DFT results

- InSc4N5 [I4/m]: PBE direction-averaged hole mass m<sub>h</sub> (harmonic mean) 0.448 mₑ
- B7N2P3As2 [Imm2]: PET-OMat-S (machine-learned potential) (remark: without LO-TO splitting) maximum zone-center phonon frequency (no LO-TO splitting) 882 cm-1
- 3R-WS<sub>2</sub>: rev-vdW-DF2 D<sub>calc</sub> 7.643 g/cm³, mean NN distance 2.416 Å, unit-cell parameter a 3.173 Å, lattice parameter c 18.54 Å, shortest W–X distance (X any atom) 2.416 Å [lab value: density = 7.73 g/cm³ (3R), a = 3.162, c = 18.35 Å (3R)]
- C1 Cd2 Rb4 S2 [P4/mmm, #123]: PBE E<sub>form</sub> 0.07 eV per atom
- O1 Sn1 [P4/nmm, #129], on the lattice of PbO: r2SCAN+rVV10 arithmetic mean of the Voigt and Reuss shear moduli 19.97 GPa, Young's modulus (Voigt–Reuss–Hill average) 44.46 GPa, C11 64.90 GPa, C12 53.61 GPa, C13 0.72 GPa
- Ni [Fd-3m, #227]: r2SCAN (remark: doubtful) arithmetic mean of the Voigt and Reuss shear moduli 89.69 GPa, Young's modulus (Voigt–Reuss–Hill average) 232.2 GPa, C11 287.4 GPa, C12 139.0 GPa, C44 101.8 GPa, Poisson's ratio ν<sub>H</sub> in the Hill approximation 0.295 [lab value: Ni (Fm-3m): shear modulus = 80 GPa; Ni (fcc, Fm-3m): Young's modulus = 214 GPa; Ni (phase not stated): Poisson's ratio = 0.31 (commercially pure, 99.5% Ni)]
- Bi2 S1 Sb1 Te2 [P-3m1, #164]: MACE-MPA-0 (machine-learned potential) volume per atom 30.1 Å^3/atom
- Hf1 O9 Sr3 Zr2 [P-3m1, #164]: PBE volume per atom 14.4 Å^3/atom